crystal; space group; functional; heat of formation [eV per atom]
RuCuAl2; Cmme; r2SCAN meta-GGA; -0.53
CrWO4; P2_1/c; r2SCAN+U; -2.23
Tl3Re2OCl10; I4/mmm; r2SCAN+rVV10; -1.15
Ba3PuZr2O9; P-3m1; r2SCAN+U; -3.57
Mn3Ni3As2P; P-62m; r2SCAN meta-GGA; -0.48
MnRuRh4; P4/mmm; r2SCAN meta-GGA; -0.12
Y3Ni2Ga2; Pbcm; r2SCAN meta-GGA; -0.59
Pd12Cu3Sn; P4/mmm; r2SCAN meta-GGA; -0.15
Pd2Pt; P-3m1; r2SCAN meta-GGA; -0.02
HoCo4B4; P4_2/nmc; r2SCAN meta-GGA; -0.45
Y2RhIrB2N2; P-4m2; r2SCAN meta-GGA; -1.30
CoPd3Ge4; Pm; r2SCAN meta-GGA; -0.32